BEEF-vdW run on orthorhombic RuW3Ni2Ag2Al8 in No. 69 finished: formation energy per atom = -0.15 eV/atom
optB88-vdW run on hexagonal Ti2Se in No. 194 finished: formation energy per atom = -0.73 eV/atom
LAK run on orthorhombic Sc2Te2Se in No. 71 (remark: doubtful: it includes the strain energy of another functional's geometry) finished: formation energy per atom = -1.42 eV/atom
WC run on Pt8Ni in I4/mmm (remark: doubtful: it includes the strain energy of another functional's geometry) finished: formation energy per atom = -0.02 eV/atom
r²SCAN run on BaIn4Bi2 in C2/m finished: formation energy per atom = -0.30 eV/atom
GGA-PBEsol run on rhombohedral Al5N3As2 in No. 160 finished: formation energy per atom = -0.73 eV/atom
OFR2 run on ZrRhGa in P-62m finished: formation energy per atom = -0.85 eV/atom
HSE run on tetragonal Ti2WHf3 in No. 123 finished: formation energy per atom = 0.23 eV/atom